Calculated properties

At the rVV10 level, a sheet of ScTeI (Pmmn) (3 layers) shows a calculated smallest valence-to-conduction band gap at the same k-point of 0.701 eV.
According to PBEsol+U, Sc3CrS6 (R-3) has a maximum spin magnetic moment on a single atom of 3.196 μ_B.
According to PBEsol, Pd2Ca2Ge (C2/c) has an average DOS within approximately ±0.2 eV of the Fermi level of 0.523 states/eV per atom.
According to HSE06, the Sb_{Te} defect (site 4 of 4) in Zn5Hg3S4Te4 (Pm) (1-in-8 replacement) has a calculated energy of the lowest unoccupied state relative to the highest occupied state of 0.000 eV.
According to PBEsol, BaAs2P (C2/m) (remark: doubtful: the gap is so narrow that the bands may be inverted) has a directionally averaged hole effective mass (harmonic mean) of 0.353 m_e.
At the r2SCAN+D3(BJ) level, the neutral H_{i} defect in BrCl (Cmcm) (calculated in a cell of 32 atoms) shows a maximum atomic displacement in the host lattice of 0.418 Å.
At the r2SCAN level, Au4InSb (F-43m) shows a density ρ of 13.76 g/cm^3, a nearest-neighbor distance averaged over all atoms of 2.956 Å, a unit cell dimension a of 7.909 Å and an average distance from Au to its 6 nearest neighbors of 2.796 Å.
At the r2SCAN level, Pd3Au3Ag3In5Sn (R3) shows an average DOS within approximately ±0.4 eV of the Fermi level of 0.354 states/eV per atom.